crystal, theory, elastic constant C33 [GPa], elastic constant C44 [GPa], elastic constant C66 [GPa]
α-AlBO4Pb, optB86b-vdW, 155, 89.7, 55.6